{"compound": "gas-phase dissociative electron attachment e⁻ + SbH2(OMe) → SbH(OMe)⁻ + H", "method": "CCSD(T)//ωB97X-D3(BJ)", "remark": "not checked against measurements", "thermodynamic threshold (T = 0 K) [eV]": 1.50}
{"compound": "single gas-phase pair of neutral Cl and Br atoms", "system": "lowest-energy state found, with respect to the isolated atoms", "method": "scalar-relativistic Hartree-Fock", "remark": "not checked against measurements", "interaction energy ΔE_int at 0.5 Å [eV]": 1175.9, "interaction energy ΔE_int at 0.6 Å [eV]": 653.9, "interaction energy ΔE_int at 0.7 Å [eV]": 398.3, "interaction energy ΔE_int at 0.8 Å [eV]": 260.3, "interaction energy ΔE_int at 0.9 Å [eV]": 174.0, "interaction energy ΔE_int at 1 Å [eV]": 116.0}
{"compound": "4H-SiC", "space_group": "P63mc", "system": "F on C's site, 4H polytype, charge -1, Cs symmetry", "method": "RPBE at r2SCAN's lattice", "fluorine–silicon bond distance in the defect center [Å]": 1.658}
{"compound": "gaseous RuMe4", "system": "name: tetramethylruthenium", "method": "ωB97M-V//ωB97X-D3(BJ)", "Ru 4d character of the added electron's orbital in the geometry-optimised anion [%]": 60, "C 2p character of the added electron's orbital in the geometry-optimised anion [%]": 27, "H 1s character of the added electron's orbital in the geometry-optimised anion [%]": 6, "C 2s character of the added electron's orbital in the geometry-optimised anion [%]": 4, "√⟨r²⟩ of the excess-electron orbital at the anion's equilibrium structure [Å]": 1.8}
{"compound": "low-density amorphous InGaZnO4 (4.75 g/cm³)", "system": "O atom (bonded to 1 Ga and 3 Zn at 1.84 to 2.07 Å), quenched, defect-free, sample ID 3", "method": "LAK on r2SCAN geometries", "remark": "such values missed their lab check; a learned potential made the glass", "¹⁷O quadrupolar coupling constant C_Q [MHz]": 2.70}
{"compound": "wurtzite GaN", "space_group": "P63mc", "system": "oxygen interstitial (O_{i}), μ_tot(q = -1) = 1 μB, μ_tot(q = -2) = 0 μB, q = -2 in a metastable atomic configuration", "method": "HSE06 + one-dimensional multiphonon theory", "remark": "one charge is never the lowest (negative U); from an extrapolated curve; other routes probably dominate; depends on where the coupling is taken; such values missed their lab check badly, and real capture can be far faster", "σ_p(T = 300 K) for direct multiphonon capture of a hole at a defect of charge -2 [cm²]": 8.7e-20, "σ_p(T = 150 K) for direct multiphonon capture of a hole at a defect of charge -2 [cm²]": 3.4e-20, "σ_p(T = 450 K) for direct multiphonon capture of a hole at a defect of charge -2 [cm²]": 3.7e-19, "direct multiphonon hole capture coefficient at room temperature for the defect in charge state -2 [cm³/s]": 8.8e-13, "local Arrhenius activation energy of the cross-section for capturing a hole at charge -2, near 300 K [eV]": 0.07}
{"compound": "amorphous In-Ga-Zn oxide (In:Ga:Zn = 2:1:2)", "system": "Ga atom (bonded to 5 O; to 4 O without the defect; 2.53 Å from the defect) at an O vacancy holding one H (charge -1; as H on metal; the missing O was bonded to 3 In; nearest metals In at 2.1 Å, In at 2.1 Å, In at 2.2 Å, Ga at 3.3 Å and In at 3.3 Å)", "method": "r2SCAN meta-GGA", "remark": "not checked against measurements; a learned potential made the glass; metals trap two of the electrons, and in HSE06 such forms are almost never as stable as charge +1; without the cell's charged background, about 0.2 eV higher per unit of positive charge; with the core hole its sign may differ", "Ga 1s binding energy shift without final-state effects, relative to the Ga average in the defect-free film [eV]": -0.39, "Ga 1s BE shift (initial state only, same atom, defective minus pristine) [eV]": -0.51}
{"compound": "conversion of adsorbed CH3C(CH)O and adsorbed oxygen into adsorbed CH3C(C)O and adsorbed OH on Ni(111)", "method": "rev-vdW-DF2", "remark": "not checked against measurements", "reaction energy for separately adsorbed reactants and products [eV]": 0.21}